Calculated properties

r²SCAN run on Mg₂AgO₆I (R3), neutral I-on-Mg antisite defect (IMg) (site 1 of 2), 40-atom simulation cell finished: net spin moment of the cell = 1 μB, largest spin moment on one atom = 0.223 μB
WC run on Ca2CrPO7 (Cm), neutral O vacancy (site 2 of 5), 33-atom cell finished: net spin moment of the cell = 3 μB, largest spin moment on one atom = 0.947 μB
SCAN run on Al₈P₃As₄Sb (Pm), neutral missing Sb atom (VSb), 64-atom simulation cell finished: net spin moment of the cell = 1 μB, largest spin moment on one atom = 0.062 μB
r2SCAN+rVV10 run on In7AlP6As2 (R3m), neutral In vacancy (site 6 of 7), 48-atom cell (remark: doubtful: the moment doesn't fit the electron count, so bands are partly filled on this k-mesh) finished: net spin moment of the cell = 0.556 μB, largest spin moment on one atom = 0.109 μB
vdW-DF run on epsilon-GaSe, Mg atom occupying a Ga lattice site (MgGa) (site 1 of 2), 1 of 16 replaced (remark: doubtful) finished: net spin moment of the cell = 0.000 μB, largest spin moment on one atom = 0.000 μB
HSE run on ScVF₆ (Fm-3m), neutral missing vanadium atom (Va_V), 32-atom simulation cell finished: net spin moment of the cell = 3 μB, largest spin moment on one atom = 0.963 μB
r²SCAN run on Li₂BaTiO₄ (I-42m), neutral missing Ti atom (VTi), 32-atom simulation cell (remark: doubtful) finished: net spin moment of the cell = 4 μB, largest spin moment on one atom = 0.719 μB
r²SCAN run on Ta3WCo8 (P3m1), neutral Co vacancy (site 3 of 4), 36-atom cell (remark: doubtful) finished: net spin moment of the cell = 35.43 μB
HISS run on ZrBrCl, Se atom occupying a Cl lattice site (SeCl) in a sheet, Se doping level: 12.5% finished: net spin moment of the cell = 1 μB, largest spin moment on one atom = 0.600 μB
r2SCAN+rVV10 run on brownmillerite Ca₂Al₂O₅, Pd atom occupying a Ca lattice site (PdCa), 1 of 8 replaced finished: net spin moment of the cell = 2 μB, largest spin moment on one atom = 1.304 μB
HSE run on Ga₂Al₅PAs₆ (Cm), neutral missing Al atom (VAl) (site 4 of 5), 28-atom simulation cell (remark: doubtful) finished: net spin moment of the cell = 0.500 μB, largest spin moment on one atom = 0.101 μB
r2SCAN+D3(BJ)-ATM run on sillimanite (Al2SiO5) (Pnma), Zn substituting for Si, 1 in 4 finished: net spin moment of the cell = 2 μB, largest spin moment on one atom = 0.740 μB
GGA-PBEsol run on In₂AlPSb₂ (P3m1), Cd atom occupying an In lattice site (CdIn) (site 3 of 4), 1 of 16 replaced (remark: doubtful) finished: net spin moment of the cell = 0.331 μB, largest spin moment on one atom = 0.041 μB
GGA-PBEsol run on L12 Fe₃Pt (Pm-3m), Ni atom occupying a Fe lattice site (NiFe), 1 of 24 replaced (remark: doubtful) finished: net spin moment of the cell = 63.27 μB
DD-RSH-CAM run on Sr2CaP2O8 (R-3m), Ge substituting for P, 1 in 8 finished: net spin moment of the cell = 1 μB
r2SCAN+D3(BJ) run on GaS (R-3m), Mo atom occupying a Ga lattice site (MoGa), 1 of 14 replaced finished: net spin moment of the cell = 1 μB, largest spin moment on one atom = 0.677 μB
r²SCAN run on Ba2PtNi (R3m), neutral H interstitial, 28-atom cell (remark: doubtful) finished: net spin moment of the cell = 2.872 μB
DFT-LDA run on K2Pb2O3 (I213), Bi substituting for Pb, 1 in 8 (remark: doubtful) finished: net spin moment of the cell = 0.411 μB, largest spin moment on one atom = 0.076 μB
GGA-PBEsol run on Sr₃Bi₂ (R-3), Te atom occupying a Bi lattice site (TeBi), Te doping level: 8.33% finished: net spin moment of the cell = 1 μB, largest spin moment on one atom = 0.045 μB
PBEsol+U run on Mg₂LaNbN₄ (Pmn2₁), Ba atom occupying a La lattice site (BaLa), 1 of 4 replaced finished: net spin moment of the cell = 0.932 μB, largest spin moment on one atom = 0.139 μB
r2SCAN+D3(BJ) run on MgVPd14 (P4/mmm), Ag substituting for Pd (site 1 of 5), 1 in 28 (remark: doubtful) finished: net spin moment of the cell = 2.018 μB
r²SCAN run on ScSbO₄ (C2/c), neutral missing Sb atom (VSb), 24-atom simulation cell finished: net spin moment of the cell = 5 μB, largest spin moment on one atom = 1.222 μB
HSE run on Ag₂WSe₄, vanadium atom occupying a W lattice site in a sheet, 1 of 4 replaced (remark: doubtful) finished: net spin moment of the cell = 1 μB
SCAN+rVV10 run on Mg2TeCl2 (R-3m), Bi substituting for Te, 1 in 7 (remark: doubtful: the moment doesn't fit the electron count, so bands are partly filled on this k-mesh) finished: net spin moment of the cell = 0.556 μB, largest spin moment on one atom = 0.114 μB